Computed values

Calculations on the reaction N-H* + SiH2I2 → N-SiHI2* + H2 (first ligand exchange) on β-Si3N4(0001) with 6.0 NH2 and 6.0 NH per nm² (1.50 nm² cell) with transition-state theory on rev-vdW-DF2//r2SCAN+rVV10 (remark: r2SCAN+rVV10 missed its lab check on barriers) yield a log10 of the rate constant (s⁻¹) for reaction from the adsorbed state at 300 °C of 2.1 and a log10 of the rate constant (s⁻¹) for reaction from the adsorbed state at 400 °C of 3.7.
With transition-state theory on rev-vdW-DF2//r2SCAN+rVV10, we obtain for the reaction NH3(g) → NH2* + H* (dissociative adsorption; NH2 goes to the Si atom and H to the Ge atom) at the two atoms of one dimer (bare Si and bare Ge) on clean silicon (001) surface with a 2×1 reconstruction (surface cell area 2.36 nm²) (remark: r2SCAN+rVV10 missed its lab check on barriers) a log10 of the rate constant in s⁻¹ from the adsorbed state at 800 °C of 8.0 and a log10 of the rate constant in s⁻¹ from the adsorbed state at 1000 °C of 8.8.
With transition-state theory on HSE06-D3(BJ)//r2SCAN+rVV10 with a CCSD(T) cluster correction, we obtain for the etch step (*O)3Si(CH3) + HF(g) + H2O(g) → (*O)3SiF + CH4(g) + H2O(g) (HF replacing CH3, with H2O as the proton's relay) on amorphous SiO2 with 4.1 Si-CH3 per nm² (at the Si that starts bonded to O at 1.61, O at 1.64, O at 1.66 and C at 1.84 Å, whose 1.84 Å bond breaks, 1.45 nm² cell) (remark: r2SCAN+rVV10 missed its lab check on barriers; a lower path may exist; may include the release of crowding strain; one patch of a glass that a learned potential made; one site of one small amorphous model) a log10 of the rate constant in s⁻¹ for reaction from the adsorbed state at 25 °C of -32.3, a log10 of the rate constant in s⁻¹ for reaction from the adsorbed state at 250 °C of -13.5 and a log10 of the rate constant in s⁻¹ for reaction from the adsorbed state at 600 °C of -3.6.
With transition-state theory on RPBE//r2SCAN+rVV10, we obtain for the reaction O-H* + AlMe2Cl → O-AlMeCl* + CH4 (first ligand exchange) on m-ZrO2(001) surface hydroxylated with 7.5 bridge-bonded OH per nm² (surface cell area 1.07 nm²) (remark: r2SCAN+rVV10 missed its lab check on barriers) a log10 of the rate constant in s⁻¹ from the adsorbed state at 100 °C of 5.9, a log10 of the rate constant in s⁻¹ from the adsorbed state at 200 °C of 7.3, a log10 of the rate constant in s⁻¹ from the adsorbed state at 300 °C of 8.3 and a log10 of the rate constant in s⁻¹ from the adsorbed state at 400 °C of 8.9.
Calculations on the reaction SiCl2(g) → SiCl2* (addition to dangling bonds; the Si atom bridges the two sites) at the two atoms of one dimer (bare Si and bare Si) on Si(001)-(2×1) with all other surface sites capped by H (surface cell area 2.36 nm²) with transition-state theory on HSE06-D3(BJ)//r2SCAN+rVV10 (remark: r2SCAN+rVV10 missed its lab check on barriers; a lower path may exist) yield a log10 of the rate constant in s⁻¹ from the adsorbed state at 400 °C of 5.7, a log10 of the rate constant in s⁻¹ from the adsorbed state at 600 °C of 7.2, a log10 of the rate constant in s⁻¹ from the adsorbed state at 800 °C of 8.1 and a log10 of the rate constant in s⁻¹ from the adsorbed state at 1000 °C of 8.8.
Calculations on the reaction SiHCl3(g) → SiHCl2* + Cl* (dissociative adsorption; SiHCl2 goes to the As atom and Cl to the Si atom) at the two atoms of one dimer (bare Si and bare As) on otherwise H-covered Si(001)-2×1 (2.36 nm² cell) with transition-state theory on HSE06-D3(BJ)//r2SCAN+rVV10 with a ωB97M-V cluster correction (remark: r2SCAN+rVV10 missed its lab check on barriers) yield a log10 of the rate constant in s⁻¹ from the adsorbed state at 800 °C of 7.3 and a log10 of the rate constant in s⁻¹ from the adsorbed state at 1000 °C of 8.1.
Calculations on the reaction Si2H6(g) → SiH3* + SiH3* (dissociative adsorption) at the two atoms of one dimer (bare Si and bare Si) on Si(001)-(2×1):H with one C atom immediately below the reaction site, which is itself not part of the H coverage (surface cell area 2.36 nm²) with transition-state theory on rev-vdW-DF2//r2SCAN+rVV10 (remark: r2SCAN+rVV10 missed its lab check on barriers; a lower path may exist) yield a log10 of the rate constant in s⁻¹ from the adsorbed state at 800 °C of 10.3 and a log10 of the rate constant in s⁻¹ from the adsorbed state at 1000 °C of 10.6.
With transition-state theory on r2SCAN+rVV10, we obtain for the etch step *IrO + *O → IrO2(g) (the Ir is an adatom, and takes O from the terrace) on Ir(111) + 8.8 O nm⁻² (terrace) (surface unit cell of 1.02 nm²) (remark: not checked against measurements; a higher saddle may lie on the way; the products lie above the transition state) a log10 of the rate constant of the barrier-crossing step at 25 °C, with k in s⁻¹ of 6.9, a log10 of the rate constant of the barrier-crossing step at 250 °C, with k in s⁻¹ of 9.4 and a log10 of the rate constant of the barrier-crossing step at 600 °C, with k in s⁻¹ of 10.8.